DFT results

Within r²SCAN+DMFT at 600 K with a fixed double counting, tetragonal Fe₇Mn (I4/mmm) (double counting: fixed, kelvin: 600) is found to have a magnetic-ion character at the poorer band edge in DMFT, set to 0 if gapless or if a wide band determines the gap of 0.00 %.

Within r²SCAN+DMFT at 600 K with a fixed double counting, Fe11Ir5 (P4/mmm) (double counting: fixed, kelvin: 600) is found to have a magnetic-ion character at the poorer band edge in DMFT, set to 0 if gapless or if a wide band determines the gap of 0.00 %.

Within r²SCAN+DMFT at 300 K with a fixed double counting, MnCo3B4 (Pm) (double counting: fixed, kelvin: 300) is found to have a magnetic-ion character at the poorer band edge in DMFT, set to 0 if gapless or if a wide band determines the gap of 0.00 %.

Within r²SCAN+DMFT at 600 K with a fixed double counting, Fe5Ga (Cmmm) (double counting: fixed, kelvin: 600) is found to have a magnetic-ion character at the poorer band edge in DMFT, set to 0 if gapless or if a wide band determines the gap of 0.00 %.